First-principles data

At the r2SCAN meta-GGA level, N_O–N_O in monoclinic hafnium dioxide (P2_1/c, #14) (charge +2, at a 3-fold site of O, C1 symmetry, local vibrational mode: the only one, mainly a stretch of N-N) (remark: its lab check passed, but had no case like this; the ground state's spin is unsure) shows a harmonic isotopic shift on replacing both ¹⁴N atoms of the defect with ¹⁵N of -48.6 cm^-1.
According to r2SCAN meta-GGA, Pt_Si–H_i in elemental silicon-I (charge 0, Cs symmetry, local vibrational mode: the highest of 3, mainly a stretch of Pt-H) has a H→D isotope shift of the defect's harmonic vibrational frequency of -579.2 cm^-1 and a harmonic H/D frequency ratio with the defect's H replaced by D of 1.411.
At the r2SCAN meta-GGA level, interstitial N next to interstitial N in 4H-SiC (P63mc) (4H polytype, charge -2, Cs symmetry, local vibrational mode: the 5th highest of 6 found about its light atoms, in a phonon gap) (remark: its lab check passed, but had no case like this; further local modes may be missing) shows a harmonic isotopic shift on replacing both ¹⁴N atoms of the defect with ¹⁵N of -5.1 cm^-1.
At the r2SCAN meta-GGA level, Mg_Si–Si_N in beta-trisilicon tetranitride (charge 0, Cs symmetry, local vibrational mode: the only one, mostly of atoms other than the defect's Si, in a phonon gap) (remark: its lab check passed, but had no case like this) shows a change in harmonic vibrational frequency upon ¹⁵N labeling of one ¹⁴N located 1.87 Å from the Si of the defect of -8.4 cm^-1.
At the r2SCAN meta-GGA level, C on Al's site next to C on Al's site in α-Al2O3 (R-3c) (charge +2, Ci symmetry, local vibrational mode: the 4th highest of 6, shared by the defect's C and C) (remark: its lab check passed, but had no case like this) shows a harmonic vibrational frequency shift on substituting ¹³C for both ¹²C atoms of the defect of -38.9 cm^-1.
According to r2SCAN meta-GGA, a N_Ga center in hexagonal gallium mononitride (charge +2, Cs symmetry, local vibrational mode: the 2nd highest of 7) has a Δω_harm (¹⁴N → ¹⁵N at the defect N) of -20.2 cm^-1 and a harmonic mode shift Δν on ¹⁵N labelling of one ¹⁴N site 1.30 Å away from the defect N of -5.9 cm^-1.
At the r2SCAN meta-GGA level, Ge on Si's site next to interstitial H in alpha-quartz SiO2 (P3221) (charge +1, C1 symmetry, local vibrational mode: the 2nd highest of 2, a bend or wag of H across its bond to O) (remark: less sure, as it changed much in a smaller cell; may lie within the host's longitudinal optical band) shows a ¹⁶O → ¹⁸O isotope shift of the harmonic frequency for an O atom 0.99 Å from the defect H atom of -5.8 cm^-1.
According to r2SCAN meta-GGA, Sr on Hf's site next to interstitial H in HfZrO4 (Pc) (polar orthorhombic phase, Hf and Zr in alternate (001) planes, charge -3, C1 symmetry, local vibrational mode: the 2nd highest of 3) has a H→D isotope shift of the defect's harmonic vibrational frequency of -341.0 cm^-1 and a harmonic H/D frequency ratio with the defect's H replaced by D of 1.376.